First-principles data

With r2SCAN meta-GGA, we obtain for Cd2ZnSe3 (space group Cc) a ρ of 5.48 g/cm3, a signed distance to the hull of all other phases (positive above) of 6 meV per atom and an atomisation energy per atom of 2.65 eV/atom.
Calculations on the (010) surface of CuCdAlS3 (space group Cm) with r2SCAN+rVV10 yield an electron affinity χ from a semilocal functional of 4.03 eV and a semi-local DFT ionization potential (IP) of 5.12 eV.
With r2SCAN meta-GGA, we obtain for AsNb3 (space group Pm-3n, cubic) a ρ of 8.73 g/cm3, a signed distance to the hull of all other phases (positive above) of 78 meV per atom, an atomisation energy per atom of 5.97 eV/atom and a N(EF) of 0.36 per eV per atom.
With r2SCAN+rVV10, we obtain for CeO14Zr6 (space group Pmm2, orthorhombic) a volume per atom of 11 Å^3/atom.
With HSE06 hybrid DFT, we obtain for strontium gallate (SrGa2O4) (space group P21/c, monoclinic) a theoretical E_gap of 4.9 eV. Experimentally, SrGa2O4 (phase not stated) has an optical gap of 4.7 eV (optical absorption).
Calculations on chalcopyrite CuInS2 (space group I-42d) with HSE06 hybrid DFT yield a theoretical direct band gap of 1.20 eV and a theoretical electronic band gap Eg with SOC included of 1.18 eV. Measurements on it find a band gap of 1.5 eV (chalcopyrite, 298 K).
Calculations on N4Ti3Y (space group Pm-3m, cubic) with r2SCAN+rVV10 yield an elastic shear modulus of 170 GPa and a Young's modulus E of 416 GPa.
Calculations on CuGaTe4Zn2 (space group I-42m, tetragonal) with HSE06+D3 yield a theoretical direct band gap of 1.91 eV, a theoretical electronic band gap Eg with SOC included of 1.62 eV, a ρ of 5.98 g/cm3 and a signed distance to the hull of all other phases (positive above) of 4 meV per atom.
Calculations on the (011) surface of lammerite (Cu3(AsO4)2) (space group P21/c) with r2SCAN meta-GGA (remark: may be polar) yield a γ_surf of 0.8 J m-2.
With HSE06 hybrid DFT, we obtain for ammonium hexachloroplatinate ((NH4)2PtCl6) (space group Fm-3m, cubic) a theoretical direct band gap of 3.02 eV and a theoretical electronic band gap Eg with SOC included of 2.91 eV.
With r2SCAN+rVV10, we obtain for GeIn2Se2 (space group P-3m1, trigonal) an elastic shear modulus of 18 GPa and a Young's modulus E of 45 GPa.
Calculations on wollastonite-type calcium metagermanate with r2SCAN meta-GGA yield a theoretical E_gap of 4.3 eV.